Simulation summary

aqueous-phase hydrolysis of the Si-Ge linkage by water in the SiH2(OH)-GeH3 cluster representing SiGe, 3 further explicit waters, in pure water, associative path by B3LYP-D4/C-PCM (remark: this method missed its lab check; ωB97M-V's barriers for Ge and SiGe are far above those from measured etch rates) → Gibbs energy rise at 25 °C (between the two points that set ωB97M-V's barrier) 99.2 kJ/mol
the reaction MoN(CO)* → Mo(CO)* + N* on Mo/N-terminated β-Mo2N(001) by optB88-vdW//rev-vdW-DF2 (remark: the same calculation in rev-vdW-DF2 missed its lab check; the saddle has no imaginary mode on a rigid slab) → activation barrier from the adsorbed reactant 0.71 eV
polar orthorhombic (Pca21) HfO2 with Lu on 6.25% of the cation sites and Nb on 6.25% of the cation sites, stress-free, one quasi-random Hf28Lu2Nb2O64 cell by r2SCAN+rVV10 → mean Bader charge of Lu 2.22 e, mean Bader charge of Hf 2.73 e, mean Bader charge of Nb 2.88 e, mean Bader charge of O -1.35 e
gaseous SnH2Br, name: bromodihydridotin by binary-encounter-Bethe (BEB) theory on Hartree-Fock orbitals with an ωB97M-V threshold (remark: not checked against measurements) → electron-impact ionization rate coefficient (Maxwellian electrons, kT = 2 eV) 4.3e-16 m³/s, electron-impact ionization rate coefficient (Maxwellian electrons, kT = 3 eV) 3.1e-15 m³/s, electron-impact ionization rate coefficient (Maxwellian electrons, kT = 5 eV) 1.8e-14 m³/s, electron-impact ionization rate coefficient (Maxwellian electrons, kT = 10 eV) 7.9e-14 m³/s
amorphous SiO2 surface with a coverage of 4.1 OH/nm², etch step (*O)2SiF2 + HF(g) + MeOH(g) → (*O)SiF3 + *OH + CH3OH(g) (HF breaking the Si-O back bond, with MeOH as the proton's relay; once the site has reacted with 1 HF), at the Si that starts bonded to F at 1.57, F at 1.58, O at 1.60 and O at 1.61 Å, whose 1.61 Å bond breaks, 1.45 nm² cell by transition-state theory on r2SCAN+rVV10 (remark: this method missed its lab check on barriers; a higher saddle may lie on the way; one patch of a glass that a learned potential made; one site of one small amorphous model; the products lie above the transition state; the surface is metastable, as it has a lower form) → log10 of the rate constant of crossing the barrier in s⁻¹ (from the adsorbed state, 25 °C) 2.3, log10 of the rate constant of crossing the barrier in s⁻¹ (from the adsorbed state, 250 °C) 6.3, log10 of the rate constant of crossing the barrier in s⁻¹ (from the adsorbed state, 600 °C) 8.4
AlMe3 adsorbed on fluorinated wurtzite ZnO(10-10), with 11.9 F per nm², coverage 0.75 per nm², intact by rev-vdW-DF2//r2SCAN+rVV10 (remark: not checked against measurements; the surface is metastable, as it has a lower form; a bond of the surface opens) → adsorption energy (against half a free Al2Me6 molecule) -1.05 eV
amorphous InGaZnO4 of low density (4.75 g/cm³), O atom (of a hydroxyl; neighbours Zn at 2.02 Å (which has 4 O), In at 2.09 Å (5 O); H at 0.982 Å; 0.98 Å from the defect) at interstitial H (charge -1; as a hydroxyl; nearest metals Zn at 2.4 Å, In at 2.6 Å, In at 2.6 Å, In at 2.9 Å and Zn at 3.2 Å) by r2SCAN ΔSCF (remark: a learned potential made the glass; it may ionize in a larger cell; metals trap two of the electrons, and in HSE06 such forms are almost never as stable as charge +1; without the cell's charged background, about 0.2 eV higher per unit of positive charge) → core-level O 1s binding-energy shift (relative to its element's mean in the defect-free film) 1.08 eV
cubic diamond (carbon), substitutional osmium impurity (Os_{C}), net spin 1 μB at charge +1 and 0 μB at charge 0 by HISS (remark: such values missed their lab check) → vertical emission energy if radiative (electron capture at charge +1) 5.20 eV, vertical photoionization energy (electron release from charge 0) 5.29 eV, vertical emission energy if radiative (hole capture at charge 0) 0.73 eV, vertical photoionization energy (hole release from charge +1) 0.82 eV
wurtzite-type GaN doped with magnesium on 4.17% of the cation sites and oxygen on 4.17% of the anion sites, stress-free, one quasi-random Ga46Mg2N46O2 cell, single domain by DFT (LDA) (remark: the same calculation in r2SCAN+rVV10 missed its lab check) → piezoelectric constant d33 3.0 pm/V, piezoelectric constant d31 -1.6 pm/V, piezoelectric constant d15 -3.6 pm/V, piezoelectric constant d33,f of a clamped film (along c) 2.21 pm/V
OH on Ni-terminated delta-Ni2Si(100), cell setting b < a < c, 1.05 nm² cell by RPBE//rev-vdW-DF2 (remark: not checked against measurements; the surface itself rearranges; at best metastable in rev-vdW-DF2) → mean formation energy per adsorbate (12.4 per nm², against H2O(g) and H2(g)) 0.13 eV
initially bare bixbyite In2O3(111), after replacing 6.8 O per nm² by S, reaction O(surface) + H2S(g) → S(surface) + H2O(g), 1.78 nm² cell by rev-vdW-DF2//r2SCAN+rVV10 (remark: not checked against measurements) → mean reaction energy (from zero up to this coverage) -0.81 eV, mean reaction energy (from 5.1 per nm² up to this coverage) -0.32 eV
gallium(III) nitride, gallium vacancy defect (Vac_{Ga}), charge 0, spin 3/2, about C3v symmetry, nucleus: Ga with 4 N at 1.91 to 1.97 Å, 1.91 Å from the atom with the most spin, mean of 3 alike by r2SCAN on HSE06 geometries → quadrupole coupling eQVzz/h of ⁶⁹Ga 10.5 MHz, net spin on the atom (in its Voronoi cell) -0.005 electrons